Calculated properties

With r2SCAN + T-matrix and Boltzmann transport, we obtain for niobium substituting for carbon in 4H-SiC (4H polytype, C k site, charge state +1, Nb relaxed off-site, free-carrier scattering neglected, defect concentration 1×10²⁰ cm⁻³, directionally averaged) (remark: this method missed its lab check on dopants that give free carriers) a lattice thermal conductivity at 300 K with defect scattering from the mass difference only of 175 W/(m K).